| Compound | Symmetry | System | Method | Calculated smallest direct gap [eV] |
|---|---|---|---|---|
| trigonal CdBeSSe | P3m1 | -0.75% biaxial strain in the (0001) plane | PBE0@PBE | 2.591 |